Calculated properties

crystal  space group  case  method  distance from As to O (the 2 nearest O among the neighbors of As and of its starting site) [Å]  stretching force constant between As and O (the 2 nearest O among the neighbors of As and of its starting site) [eV/Å²]  distance from As to Sn (the nearest Sn among the neighbors of As and of its starting site) [Å]  stretching force constant between As and Sn (the nearest Sn among the neighbors of As and of its starting site) [eV/Å²]  distance from As to O (the 3rd nearest O among the neighbors of As and of its starting site) [Å]  stretching force constant between As and O (the 3rd nearest O among the neighbors of As and of its starting site) [eV/Å²]
rutile SnO2  P42/mnm, No. 136  As dopant on an O site (As_{O}), charge +3, As relaxed off the site, like an interstitial beside a vacancy  GGA-PBEsol  1.85  12.2  2.49  13.4  2.52  -1.0